First-principles data

L12 Al3Sc(111) / CsCl-type RhAl(110) junction, bottom-to-top order, 5:12 surface-cell match, maximum strain 1.5%, 19° twist between close-packed rows of successive crystals by RPBE (remark: the same calculation in r2SCAN missed its lab check; an idealized interface) → work of adhesion (between the lower Al3Sc and the upper RhAl) 2.07 J/m²
gas-phase reaction [BCl2I]2 → 2 BCl2I by CCSD(T)//PBE0-D3(BJ) (remark: not checked against measurements; the dimer is a loose pair) → dissociation enthalpy at 298 K 11.0 kJ/mol
one Ag atom on substrate-free monolayer 1H-WS2 with one vacant W site, adsorbed state, relaxed by r²SCAN+rVV10 → Bader charge of Ag 0.44 e, Hirshfeld moment of Ag 0.06 μB, net spin moment 1 μB, shortest Ag-S distance 2.46 Å, shortest Ag-W distance 3.09 Å
zinc-blende SiGe (space group F-43m), Na migration by the interstitial mechanism, an ordered alloy, path: the lowest for long-range travel, charge +1 by HSE (remark: not checked against measurements) → migration barrier 1.09 eV, migration volume (positive if pressure raises the barrier) 3.9 Å³, slope of the migration barrier with tensile biaxial strain in the (001) plane -27 meV/%, slope of the migration barrier with tensile strain under uniaxial stress along [110] (minimum over orientations) -47 meV/%, slope of the migration barrier with tensile strain under uniaxial stress along [110] (maximum over orientations) 21 meV/%
gas-phase ligand exchange Ir(CH2CHCHCH2)Cp + AlH3 → IrH(CH2CHCHCH2) + AlH2Cp by transition-state theory with Eckart tunneling on r²SCAN-D4//ωB97X-D3(BJ) (remark: not checked against measurements; in ωB97M-V at 300 °C it's limited by the products' separation, so only an upper bound; one step's saddle wasn't found in DFT) → log10 of the rate constant in cm³ molecule⁻¹ s⁻¹ (100 °C, high-pressure limit) -27.0, log10 of the rate constant in cm³ molecule⁻¹ s⁻¹ (200 °C, high-pressure limit) -22.7, log10 of the rate constant in cm³ molecule⁻¹ s⁻¹ (300 °C, high-pressure limit) -19.9, log10 of the rate constant in cm³ molecule⁻¹ s⁻¹ (400 °C, high-pressure limit) -17.9
Mo (space group Im-3m), interstitial H, in the lowest form on its migration path by GGA-PBEsol (remark: this method missed its lab check) → relaxation volume 2.9 Å³
lanthanum–cerium co-doped tetragonal Hf0.5Zr0.5O2 (P42/nmc), on 6.25% and 3.12% of cation sites respectively, with 1.56% of O sites vacant as compensation, σ = 0, single SQS configuration, Zr15Hf14La2CeO63 by HSE (remark: the same calculation in r2SCAN+rVV10 missed its lab check) → mean static permittivity (at fixed strain) 50.9, lowest principal static permittivity (at fixed strain) 23.0, middle principal static permittivity (at fixed strain) 53.1, highest principal static permittivity (at fixed strain) 76.5
H interstitial near the amorphous HfO2/amorphous InGaZn4O7 interface, within amorphous HfO2, 0.7 Å off interface 2, attached to 1 O in charge state q = +1, to 1 In and 1 Zn in charge state q = -1 by TASK (remark: one site in one model; one charge is only metastable; its depth differs with its charge; the same calculation in HSE06 missed its lab check) → transition level above valence band of amorphous InGaZn4O7 (+1/-1) 2.76 eV
CH3-terminated α-cristobalite SiO2(101) (4.9 Si-CH3/nm²), reacted atomic O (turned into CH3O (with CH3 from the slab, on Si)), surface coverage 0.61 nm⁻² by r²SCAN on r²SCAN+rVV10 geometries (remark: other products may be lower) → shift of the vacuum level by the adsorbate (relative to the adsorbate-free surface) -0.03 eV
sphalerite-structure Al0.75Sc0.25N:Ga (16.7 at.% of cations), σ = 0, single SQS configuration, Al28Sc12Ga8N48 by HSE06 on r²SCAN+rVV10 geometries (remark: not checked against measurements) → highest filled level relative to the wurtzite phase's (aligned at the anions) -0.19 eV, lowest empty level relative to the wurtzite phase's (aligned at the anions) -0.79 eV
pristine tungsten (110) substrate, C atom (in CH3; bonded to 3 H, and to 3 W of the surface) of the adsorbed product of the step SiMe3* → SiMe2* + Me* (earlier: SiMe3(NMe2) dissociates at its bond to NMe2), surface coverage 0.88 nm⁻² by PBEsol ΔSCF on r²SCAN+rVV10 geometries (remark: its lab check passed, but had no case like this; the product may have lower forms) → core-level C 1s binding energy (from the Fermi level, calibrated to one measured line) 284.64 eV
a-In–Ga–Zn–O with cation ratio In:Ga:Zn = 5:1:6, Zn atom (bonded to 4 O at 1.90 to 2.01 Å) (the higher in coupling of 2 such), defect-free quenched configuration #4 by LAK on r²SCAN geometries (remark: such values missed their lab check; a learned potential made the glass) → quadrupole coupling C_Q of ⁶⁷Zn 15.1 MHz
gaseous SiH3(OAc), name: (acetato)silane by PBE0-D3(BJ)//ωB97X-D3(BJ) (remark: not checked against measurements; the ion is at best metastable) → adiabatic electron affinity -0.45 eV, anion vertical detachment energy 1.47 eV
amorphous Al2O3 with 7.2×10¹⁴ OH/cm², reaction RuCpEt(CO)2 → Ru(C5H5)Et(CO)* + CO (RuCpEt(CO)2 = dicarbonyl(cyclopentadienyl)(ethyl)ruthenium), surface cell area 1.11 nm² by rev-vdW-DF2//r²SCAN+rVV10 (remark: not checked against measurements; one patch of a glass that a learned potential made; the slab has a lower form) → reaction energy (from the separated reactants to the adsorbed products) 0.68 eV, reaction energy (from the separated reactants to the separated products) 0.96 eV, reaction energy (from the separated reactants to the separated products, with the surface annealed) 0.90 eV, desorption energy of the gaseous product 0.28 eV
Ge + Pt system (two neutral atoms in free space), pair potential normalized to the Coulomb repulsion of the bare nuclei, lowest electronic state obtained by scalar-relativistic r²SCAN (remark: not checked against measurements; lacks spin-orbit coupling, which matters here) → screening function (1 Å apart) 0.00539, screening function (1.1 Å apart) 0.00369, screening function (1.2 Å apart) 0.00246, screening function (1.3 Å apart) 0.00159, screening function (1.4 Å apart) 0.000975, screening function (1.5 Å apart) 0.000544
clean (0001) surface of ruthenium, bis(2,4-dimethylpentadienyl)ruthenium adsorbed on a full inhibitor layer of (dimethylamino)trimethylsilane (bound by SiMe3(NMe2) → SiC5H14N* + ½ H2; 1.9 per nm²), surface cell area 1.57 nm² by optB88-vdW//r²SCAN+rVV10 (remark: not checked against measurements) → molecular adsorption energy (negative if bound) -0.63 eV
CHCOH* dissociation to CHCO* + H* at the (111) surface of copper by r²SCAN+rVV10//rev-vdW-DF2 (remark: not checked against measurements) → reaction energy (each species adsorbed separately) -0.16 eV
gaseous tetramethoxohafnium (Hf(OMe)4), C atom (bonded to 3 H and O; one of 4 alike), isolated molecule by r²SCAN+rVV10 → bond length C-H 1.09 Å, bond length C-O 1.39 Å
gaseous V(OH), name: hydroxovanadium by ωB97X-D3(BJ) → harmonic wavenumber (mode 1 of 3 in ascending order) 539 cm-1, harmonic wavenumber (mode 2 of 3 in ascending order) 692 cm-1, harmonic wavenumber (mode 3 of 3 in ascending order) 3893 cm-1
isolated slab with 3 metal-atom layers built from bulk P42/nmc HfO2 in the (001) orientation, indexed with a = 3.6 Å, b = 3.6 Å, c = 5.2 Å, no adsorbates, symmetry imposed by r²SCAN+rVV10 (remark: not checked against measurements; keeps its phase only while its symmetry is held; the k-mesh can miss a band edge) → electron affinity (from the bulk band edge, mean of both faces) 2.90 eV
GaN(0001) surface with 75% of the surface Ga sites terminated by OH and 25% by H2O, band of the bend of OH bonded to Ga (the lower in wavenumber of 2 such; 2 modes per cell), 1.0 nm² surface cell by r²SCAN+rVV10 (remark: the slab has an unscreened polarization field) → harmonic wavenumber (intensity-weighted mean) 875 cm-1, harmonic wavenumber with D in place of H 655 cm-1
gas-phase reaction AlHI2 → AlHI + I by CCSD(T)//PBE0-D3(BJ) (remark: not checked against measurements) → bond dissociation enthalpy at 298 K 338.3 kJ/mol
rutile (titanium dioxide), substitutional B on the O site, chemical potentials referenced to the elemental phases by rev-vdW-DF2 with HSE06 band edges (remark: an unsure finite-size correction; not checked against measurements) → formation energy with Fermi level in mid gap -1.94 eV, most stable charge with Fermi level in mid gap 5 e
gas-phase reaction HfCpCl3 + cyclo[OSiH2OSiH2] → Hf(OSiH2OSiH2(cyclo[CHCHCHCHCH]))Cl3, second reactant: a molecular model of a siloxane ring of two Si; surface modeled: silica by PW6B95-D3(BJ)//ωB97X-D3(BJ) (remark: not checked against measurements) → activation enthalpy at 298 K (from separated reactants, singlet path) 64.2 kJ/mol
CH3CHCH on Si-terminated TaSi2(10-12) by r²SCAN+rVV10//rev-vdW-DF2 (remark: the same calculation in rev-vdW-DF2 missed its lab check) → formation energy (against CH4(g) and H2(g)) 2.26 eV
amorphous In-Ga oxide (In:Ga = 1:1), O atom (bonded to 1 In and 2 Ga at 1.81 to 2.15 Å), defect-free, quenched sample 4 by r²SCAN (remark: such values missed their lab check; a learned potential made the glass) → quadrupole coupling C_Q of ¹⁷O 3.93 MHz, field-gradient asymmetry η 0.24
aqueous cleavage of the Y-O bond of Y(OH)2(H2O)-OSi(OH)3 (a cluster model of a silicate of Y) by water, 3 extra explicit H2O, pure water, hydrolysis reaction by B3LYP-D4/C-PCM (remark: this method missed its lab check; the metal has fewer neighbors than in many solids, so may react far more easily than its film; the metal may hold too few waters; ωB97M-V's barriers on metals are below measured ones; forms with a further bridge, which can be much lower, were left out) → Gibbs energy rise at 25 °C (between the two points that set ωB97M-V's barrier) 39.4 kJ/mol
reduced-density amorphous InGaZnO4 (ρ = 5.24 g cm⁻³), metal with a share of the trapped electrons at an O vacancy holding one H (charge -1; with two electrons trapped on metals) by LAK on r²SCAN geometries (remark: such values missed their lab check, which had only other elements; a learned potential made the glass; some sites may ionize in a larger cell; some sites include a lasting rearrangement of the glass; most sites are probably less stable than at charge +1) → size of the quadrupole coupling C_Q of ¹¹⁵In (mean over 23 sites where that is In) 292 MHz, size of the quadrupole coupling C_Q of ¹¹⁵In (lowest of 23 sites where that is In) 138 MHz, size of the quadrupole coupling C_Q of ¹¹⁵In (highest of 23 sites where that is In) 438 MHz, scatter (1σ) of the size of the quadrupole coupling C_Q of ¹¹⁵In (over 23 sites where that is In) 81 MHz, size of the quadrupole coupling C_Q of ¹¹⁵In (mean over the 12 sites where it's bonded to 3 O) 307 MHz, size of the quadrupole coupling C_Q of ¹¹⁵In (mean over the 9 sites where it's bonded to 4 O) 284 MHz
amorphous Si3N4 with 4.3 NH2 and 4.3 NH per nm², bis(tert-butylimido)bis(dimethylamido)molybdenum adsorbed on a full inhibitor layer of acetylacetone (enol) (bound by Hacac + NH2* → C5H7O2* + NH3; 3.4 per nm²), 1.16 nm² cell, gas at 10 Pa by transition-state theory on ωB97M-V//r²SCAN+rVV10 (remark: not checked against measurements; crowded by its periodic images; one patch of a glass that a learned potential made; the slab has a lower form; with estimated vibrations) → log10 of the equilibrium fractional coverage by the intact molecule, ignoring reactions (250 °C) -7.3
pseudomorphic V/TiN(111) with a clean, Ti-terminated substrate by rev-vdW-DF2 (remark: the same calculation in r2SCAN+rVV10 missed its lab check on wetting; the program warned about an electronic state; the slab's magnetism may be an artefact) → binding energy per atom of the first monolayer against free atoms (positive if bound) 5.01 eV
O-site N in amorphous Ga-Zn mixed oxide ([Ga]:[Zn] = 5:1), for E_F at the conduction band minimum and ½N2 and ½O2 reservoirs, at the oxygen site formerly bound to gallium at 1.83, 1.84 and 1.92 Å by DD-PBE0 (remark: a learned potential made the glass; not checked against measurements, and a related check on crystals missed; one site in one model) → formation energy (charge +1) 7.42 eV, formation energy (charge -1) 2.24 eV
bare C54-TiSi2(001), C atom (bonded to 3 H and Si; one of 3 alike) of intact adsorbed SiHMe3, coverage 0.64 per nm² by RPBE ΔSCF on r²SCAN+rVV10 geometries (remark: not checked against measurements; the thin slab distorts; the surface is metastable, as it has a lower form; at best metastable, as a reacted form is lower; the hole is probably overscreened in this small cell) → core-level C 1s binding-energy shift (relative to C bonded to 3 H and Si in gaseous SiHMe3, after adding the adsorbate-free surface's work function) -1.21 eV